Computed values

* amorphous InGaZnO4 of low density (4.75 g/cm³), O atom (bonded to 2 Ga and 1 Zn; 3.26 Å from the defect) at interstitial H (charge +1; as a hydroxyl; nearest metals Zn at 2.5 Å, In at 2.6 Å, Ga at 2.6 Å, Zn at 2.6 Å and Zn at 2.8 Å): HSE06 on r²SCAN geometries (remark: such values missed their lab check; a learned potential made the glass; includes a lasting rearrangement of the glass) C_Q (e²qQ/h) of ¹⁷O 5.42 MHz